Calculated properties

## Ti2FeNiPd2Al2 [P-4m2]
r²SCAN results
mean Bader basin volume (Ti): 9.6 Å³
mean Bader basin volume (Fe): 16.1 Å³
mean Bader basin volume (Ni): 16.3 Å³
mean Bader basin volume (Pd): 21.6 Å³
mean Bader basin volume (Al): 8.0 Å³